Calculated properties

Compound  Space group  Functional  Bulk modulus [GPa]
orthorhombic BeGe₂O₅  Pnnm  r²SCAN  174
cubic Lu₂Ni₂O₇  Fd-3m  r²SCAN  219
Na2Ba2O3  R-3m  r²SCAN+rVV10  69
SrAgAs  P63/mmc  r²SCAN  55
monoclinic PrClF₂  P2₁/m  r²SCAN+rVV10  52
monoclinic V₃Ni₁₀Al  C2/m  r²SCAN  221
trigonal Na₃Ti₈N₁₂  P-3m1  r²SCAN  144
rhombohedral DyPaO₄  R-3m  r²SCAN  206
MnAl2GeN4  Pmn21  r²SCAN  191
cubic Hf₅Ta₃N₁₂  I2₁3  r²SCAN  254
monoclinic Pt₃Si  C2/m  PBEsol  240
orthorhombic GaAlSiO₅  Pnma  r²SCAN  168